Simulation summary

orthorhombic Ga2Se3; r2SCAN+rVV10; calculated band gap: 1.07 eV [lab value: Ga2Se3 (phase not stated): band gap 1.9 eV]
trigonal Hf2TiC3 (space group P-3m1, no. 164); r²SCAN; crystallographic density Dx: 10.40 g/cm3; E_hull (compound itself excluded from the hull): 40 meV atom⁻¹; cohesion energy: 7.72 eV per atom; N(EF): 0.13 per eV per atom